Computed values

CaO(100) (Fm-3m)/Ca₄P₂O(001) (I4/mmm) stack
functional: r²SCAN+rVV10
W_sep: 0.633 J/m²
shortest film–substrate distance: 2.40 angstrom
dipole-induced potential shift at the interface: -1.01 eV

P21/c As2Se3(010) on I-42d MgGeAs2(001)
functional: r²SCAN+rVV10
W_sep: 0.650 J/m²
shortest film–substrate distance: 2.40 angstrom
dipole-induced potential shift at the interface: 0.321 eV

RbI(100) (Fm-3m)/ZnWO₄(110) (P2/c) heterojunction
functional: r²SCAN+rVV10 with HSE06 band edges
valence band step from ZnWO₄ to RbI: 1.56 eV
conduction band step from ZnWO₄ to RbI: 1.82 eV

IrO₂(100) (P4₂/mnm)/CeO₂(110) (Fm-3m) stack
functional: r²SCAN+rVV10
remark: this method failed a lab check: work of separation
W_sep: 1.51 J/m²

Ta(111) (Im-3m)/RbDyS₂(0001) (R-3m) stack
functional: r²SCAN+rVV10
remark: this method failed a lab check: work of separation
W_sep: 0.299 J/m²

MgMoN₂(10-10) (P6₃/mmc)/ScAl₃N₄(010) (Cm) [wurtzite (11-20)] stack, fit 2
functional: r²SCAN+rVV10
W_sep: 1.33 J/m²
shortest film–substrate distance: 2.08 angstrom
dipole-induced potential shift at the interface: 0.902 eV

BN(0001) (P6₃/mmc)/WSe₂(0001) (P6₃/mmc) heterojunction
functional: r²SCAN+rVV10 with HSE06 band edges
valence band step from WSe₂ to BN: -1.66 eV
conduction band step from WSe₂ to BN: 2.44 eV

GeS on MgPSe3
functional: r²SCAN+rVV10 with HSE06 band edges
remark: this method failed a lab check: barrier for holes
valence band step from GeS to MgPSe₃: -1.12 eV